Simulation summary

[r²SCAN+rVV10] two-layer BiTeI (remark: this method failed a lab check: normal stiffness): normal stiffness = 34.3 GPa/nm
[r²SCAN+rVV10] two-layer Nb2PdS6: normal stiffness = 65.4 GPa/nm, shear stiffness = 25.8 GPa/nm, gap between the layers' outermost nuclei = 2.25 Å
[r²SCAN+rVV10] bilayer WS2 (group 160): normal stiffness = 67.6 GPa/nm, shear stiffness = 23.0 GPa/nm, gap between the layers' outermost nuclei = 3.13 Å
[r²SCAN+rVV10] two-layer Ni2BiTe2: normal stiffness = 56.2 GPa/nm, shear stiffness = 26.4 GPa/nm, gap between the layers' outermost nuclei = 2.97 Å
[r²SCAN+rVV10] two-layer FeBr2 (remark: this method failed a lab check: normal stiffness): normal stiffness = 44.9 GPa/nm
[r²SCAN+rVV10] two-layer ZrGeTe4: normal stiffness = 40.7 GPa/nm, shear stiffness = 23.8 GPa/nm, gap between the layers' outermost nuclei = 0.617 Å
[r²SCAN+rVV10] two-layer Ca2N (remark: this method failed a lab check: normal stiffness): normal stiffness = 115 GPa/nm
[r²SCAN+rVV10] two-layer NiTe: normal stiffness = 106 GPa/nm, shear stiffness = 30.0 GPa/nm, gap between the layers' outermost nuclei = 2.97 Å
[r²SCAN+rVV10] bilayer CuAlP2Se6: normal stiffness = 54.7 GPa/nm, shear stiffness = 13.6 GPa/nm, gap between the layers' outermost nuclei = 3.33 Å
[r²SCAN+rVV10] two-layer Al2Si4O11 (remark: this method failed a lab check: normal stiffness): normal stiffness = 72.1 GPa/nm
[r²SCAN+rVV10] bilayer TaNiTe5: normal stiffness = 58.1 GPa/nm, shear stiffness = 11.7 GPa/nm, gap between the layers' outermost nuclei = 2.26 Å
[r²SCAN+rVV10] two-layer PbBi2Se4: normal stiffness = 35.1 GPa/nm, shear stiffness = 17.7 GPa/nm, gap between the layers' outermost nuclei = 2.77 Å
[r²SCAN+rVV10] two-layer LaSe3: normal stiffness = 54.8 GPa/nm, shear stiffness = 13.3 GPa/nm, gap between the layers' outermost nuclei = 3.53 Å
[r²SCAN+rVV10] bilayer CrPSe3: normal stiffness = 61.9 GPa/nm, shear stiffness = 6.11 GPa/nm, gap between the layers' outermost nuclei = 3.17 Å
[r²SCAN+rVV10] two-layer Ta2NiS6: normal stiffness = 60.2 GPa/nm, shear stiffness = 23.9 GPa/nm, gap between the layers' outermost nuclei = 2.42 Å
[r²SCAN+rVV10] two-layer MgGa2Se4: normal stiffness = 40.8 GPa/nm, shear stiffness = 11.1 GPa/nm, gap between the layers' outermost nuclei = 3.27 Å
[r²SCAN+rVV10] two-layer AlO(OH) (remark: this method failed a lab check: normal stiffness): normal stiffness = 243 GPa/nm
[r²SCAN+rVV10] two-layer ZrTiSe4: normal stiffness = 63.8 GPa/nm, shear stiffness = 19.6 GPa/nm, gap between the layers' outermost nuclei = 3.00 Å
[r²SCAN+rVV10] two-layer Sb4Te3Se3: normal stiffness = 36.5 GPa/nm, shear stiffness = 15.8 GPa/nm, gap between the layers' outermost nuclei = 2.95 Å
[r²SCAN+rVV10] bilayer Pt2SbTe2: normal stiffness = 86.4 GPa/nm, shear stiffness = 49.3 GPa/nm, gap between the layers' outermost nuclei = 2.61 Å
[r²SCAN+rVV10] two-layer AgNH3Br (remark: this method failed a lab check: normal stiffness): normal stiffness = 49.9 GPa/nm
[r²SCAN+rVV10] bilayer NiPSe3: normal stiffness = 52.5 GPa/nm, shear stiffness = 11.6 GPa/nm, gap between the layers' outermost nuclei = 3.43 Å
[r²SCAN+rVV10] two-layer BiSe2O5(OH) (remark: this method failed a lab check: normal stiffness): normal stiffness = 59.7 GPa/nm
[r²SCAN+rVV10] two-layer MoS2: normal stiffness = 74.6 GPa/nm, shear stiffness = 24.4 GPa/nm, gap between the layers' outermost nuclei = 3.12 Å